{"compound": "wurtzite AlN with Mg on 16.7% of the cation sites and Si on 16.7% of the cation sites", "system": "(0001) film at +2% biaxial strain, one quasi-random Al32Mg8Si8N48 cell", "method": "r2SCAN meta-GGA", "remark": "the same calculation in r2SCAN+rVV10 missed its lab check", "thickness coupling coefficient kt² [%]": 11.3}
{"compound": "baddeleyite-type HfO2", "system": "substitutional B impurity at the Hf site (B(Hf)), μ_tot(q = +1) = 2 μB, μ_tot(q = 0) = 1 μB", "method": "HISS", "remark": "it has rearranged away from the named sites; the same atoms are lower as another defect", "configuration-coordinate difference ΔQ between the q = +1 and q = 0 equilibrium geometries [amu^½ Å]": 3.61, "largest shift in atomic position between the relaxed +1 and 0 charge states [Å]": 0.16}